Calculated properties

When a (010)-oriented surface of InPd2As (P21/c) is calculated with DFT-r2SCAN, the work function is 4.52 eV. When a (023)-oriented surface of HgPm4S2 (Cmcm) is calculated with r²SCAN+rVV10, the work function is 2.95 eV. When a (211)-oriented surface of Al2Th (Fd-3m) is calculated with DFT-r2SCAN, the work function is 3.65 eV. When a (100)-oriented surface of NiUAs2 (P4/nmm) is calculated with DFT-r2SCAN, the work function is 4.02 eV.